DFT results

MACE-MPA-0 (machine-learned potential) run on BiSbAs2O10 [P-1] finished: lowest Γ-point phonon frequency excluding acoustic modes (imaginary reported as negative) = 57.85 cm^-1